Calculated properties

[PBEsol] Rb3CdH5 in I4/mcm: lowest optical phonon at the zone centre (negative if imaginary) = 37.47 cm⁻¹, mean electronic relative permittivity = 3.236, long-wavelength refractive index (mean over directions) = 1.799, birefringence (extraordinary less ordinary index) = 0.028
[HSE03] ZnPd2Cu in Fm-3m, +0.8% biaxial strain in the (110) plane: lowest optical phonon at the zone centre (negative if imaginary) = 147.5 cm⁻¹